Simulation summary

r²SCAN on HSE06 geometries gives Sc on Hf's site next to Zr on Hf's site in monoclinic HfO2 in P21/c (charge +1, spin 1, about C1 symmetry, nucleus: Hf with 7 O at 2.04 to 2.24 Å, 2.16 Å from the atom with the most spin) a net spin within the atom's Voronoi cell of -0.013 electrons.
r²SCAN on HSE06 geometries gives a substitutional palladium dopant in carbon in Fd-3m (charge +1, spin 1/2, about C3v symmetry, nucleus: C with 4 C at 1.52 to 1.54 Å, 3.64 Å from the atom with the most spin, mean of 3 alike) a net spin within the atom's Voronoi cell of 0.010 electrons.
DD-PBE0 on HSE06 geometries predicts that zirconium-site yttrium paired with oxygen-site nitrogen in baddeleyite (zirconium oxide) (charge -1, spin 1/2, on the O site with 4 Zr at a mean 2.21 Å, about C1 symmetry, nucleus: Y with 6 O at 2.15 to 2.34 Å and 1 N at 2.46 Å, part of the defect, 2.46 Å from the atom with the most spin) (remark: this charge is never the stable one) has a net spin within the atom's Voronoi cell of 0.032 electrons.
hybrid DFT (HSE06) gives hafnium-site tungsten paired with hafnium-site silicon in HZO in Pc (polar orthorhombic phase, Hf and Zr in alternate (001) planes, charge +1, spin 1/2, about C1 symmetry, nucleus: Hf with 7 O at 2.02 to 2.29 Å, 3.75 Å from the atom with the most spin) a net spin within the atom's Voronoi cell of 0.003 electrons and a d-orbital spin population in the atom's PAW sphere of 0.003 electrons.
r²SCAN on HSE06 geometries predicts that Y on La's site next to Y on La's site in hexagonal La2O3 in P-3m1 (charge -1, spin 1/2, about C1 symmetry, nucleus: La with 7 O at 2.31 to 2.77 Å, 6.65 Å from the atom with the most spin) (remark: the defect's images may have set the spin's place) has a net spin within the atom's Voronoi cell of 0.007 electrons.
PBEsol on HSE06 geometries gives an interstitial iridium atom in 4H-silicon carbide in P63mc (4H polytype, charge +2, spin 1/2, about Cs symmetry, nucleus: Si with 4 C at 1.87 to 1.88 Å, 3.76 Å from the atom with the most spin) (remark: this charge is never the stable one; sensitive to the k-mesh) a net spin within the atom's Voronoi cell of 0.024 electrons.
DD-PBE0 on HSE06 geometries gives a missing arsenic atom paired with a gallium antisite on the arsenic site in zinc blende gallium(III) arsenide (charge +2, spin 1/2, about Cs symmetry, nucleus: As with 4 Ga at 2.43 to 2.46 Å, 4.02 Å from the atom with the most spin, mean of 2 alike) (remark: probably depends on the cell's size) a net spin within the atom's Voronoi cell of 0.022 electrons.
PBEsol on HSE06 geometries gives Hf on Si's site next to a vacancy of N in β-Si3N4 in P63/m (charge -2, spin 1/2, on the N site with 3 Si at a mean 1.74 Å, about Cs symmetry, nucleus: Si with 4 N at 1.68 to 1.76 Å, 3.06 Å from the atom with the most spin) a net spin within the atom's Voronoi cell of 0.061 electrons.
PBEsol on HSE06 geometries predicts that Ge on Si's site next to Te on Si's site in diamond cubic Si in Fd-3m (charge +1, spin 1/2, about C3v symmetry, nucleus: Si with 4 Si at 2.35 to 2.36 Å, 5.73 Å from the atom with the most spin, mean of 3 alike) (remark: probably depends on the cell's size; sensitive to the k-mesh) has a net spin within the atom's Voronoi cell of 0.005 electrons.
hybrid DFT (HSE06) predicts that Ru on Ti's site in tetragonal SrTiO3 in I4/mcm (charge 0, spin 1, about C1 symmetry, nucleus: Sr with 12 O at 2.65 to 2.87 Å, 3.39 Å from the atom with the most spin) (remark: some of the distortion may be the host's own) has a net spin within the atom's Voronoi cell of 0.001 electrons.
DD-PBE0 on HSE06 geometries gives silicon-site tin paired with silicon-site magnesium in quartz (silicon dioxide) in P3221 (charge -1, spin 1/2, about C1 symmetry, nucleus: Si with 4 O at 1.60 to 1.63 Å, 3.37 Å from the atom with the most spin) (remark: HSE06, which gave the structure, may spread the hole too far) a net spin within the atom's Voronoi cell of 0.002 electrons.
hybrid DFT (HSE06) gives oxygen-site chlorine paired with oxygen-site carbon in α-aluminium oxide in R-3c (charge 0, spin 1/2, about C1 symmetry, nucleus: Al with 5 O at 1.78 to 2.03 Å and 1 Cl at 2.28 Å, 4.86 Å from the atom with the most spin) a net spin within the atom's Voronoi cell of 0.014 electrons, a s-orbital spin population in the atom's PAW sphere of 0.002 electrons, a p-projected spin magnetization within the atom's PAW sphere of 0.004 electrons and a d-orbital spin population in the atom's PAW sphere of 0.002 electrons.